{"formula": "Zn2NiMn3O8", "sg": "C2/m", "xc": "r2SCAN+U", "formation energy [eV atom⁻¹]": -1.8}
{"formula": "Mn₂Ni₂IrPtAl₂", "sg": "No. 115", "xc": "r²SCAN", "volume [A^3/atom]": 13}
{"formula": "NaRh2GeAs", "sg": "I4mm", "xc": "HSE06", "theoretical band-gap energy [eV]": 0.0}
{"formula": "HfZrNb₄", "sg": "No. 216", "xc": "r²SCAN", "Im ε_inter at ħω = 3 eV": 20, "Im ε_inter at ħω = 5 eV": 8.6}
{"formula": "Ba₃Pd₄Zn₇", "sg": "No. 12", "xc": "r²SCAN", "number of electrons in occupied 5p states per Ba atom": 6.0, "barium 5p band centre (filled states only, Fermi level at zero) [eV]": -14.03, "number of electrons in occupied 4d states per Pd atom": 9.6, "palladium 4d band centre (filled states only, Fermi level at zero) [eV]": -3.11, "number of electrons in occupied 3d states per Zn atom": 10, "zinc 3d band centre (filled states only, Fermi level at zero) [eV]": -7.50}
{"formula": "Zr₅Ga₃S", "sg": "No. 193", "xc": "r²SCAN", "C_abs/V of a small sphere in water (400–700 nm) [μm²/μm³]": 15, "C_abs/V of a small sphere in water (700–1350 nm) [μm²/μm³]": 4.8}
{"formula": "C₇H₃NO₄Pb", "sg": "No. 14", "xc": "r2SCAN+rVV10", "stiffness coefficient c11 [GPa]": 39.0, "stiffness coefficient c12 [GPa]": 20.7, "stiffness coefficient c13 [GPa]": 24.3, "stiffness coefficient c22 [GPa]": 22.6, "stiffness coefficient c23 [GPa]": 17.7, "stiffness coefficient c33 [GPa]": 59.5}
{"formula": "MgInAs", "sg": "No. 166", "xc": "r2SCAN+rVV10", "ρ × λ (worst axis) [×10⁻¹⁶ Ω m²]": 65.0}
{"formula": "β-TiBr3", "sg": "P63/mcm", "xc": "r2SCAN+U+rVV10", "maximum spin moment within an atomic sphere [μB]": 0.80, "ΔE (lowest non-altermagnetic order minus lowest altermagnetic order) [meV per magnetic atom]": -0.2}
{"formula": "Ra₂CuWO₆", "sg": "No. 139", "xc": "HSE06", "theoretical smallest direct gap [eV]": 3.50, "theoretical band gap in the presence of spin-orbit coupling [eV]": 3.37}
{"formula": "C₃₆H₃₀As₂N₂O₄Pd", "sg": "No. 2", "xc": "r2SCAN+rVV10", "mean Bader basin volume V_Bader of N [Å3]": 7.2, "mean Bader basin volume V_Bader of H [Å3]": 6.5, "mean Bader basin volume V_Bader of Pd [Å3]": 23.0, "mean Bader basin volume V_Bader of C [Å3]": 11.6, "mean Bader basin volume V_Bader of As [Å3]": 15.7, "mean Bader basin volume V_Bader of O [Å3]": 17.6}
{"formula": "Ca3Ga8Al3", "sg": "Immm", "xc": "r²SCAN", "theoretical band-gap energy [eV]": 0.0}
{"formula": "MgCd₄Se₅", "sg": "No. 160", "xc": "GW (G0W0 from r2SCAN)", "theoretical band-gap energy [eV]": 2.0}
{"formula": "NbW₃Te₆Se₂", "sg": "No. 25", "xc": "r2SCAN+rVV10", "C_abs/V of a small sphere in water (400–700 nm) [μm²/μm³]": 6.5, "C_abs/V of a small sphere in water (700–1350 nm) [μm²/μm³]": 0.72}
{"formula": "Bi₂PtO₄", "sg": "No. 130", "xc": "r²SCAN", "volume [A^3/atom]": 16}
{"formula": "Sr₂GdCu₂IrO₈", "sg": "No. 123", "xc": "HSE06", "theoretical smallest direct gap [eV]": 0.83}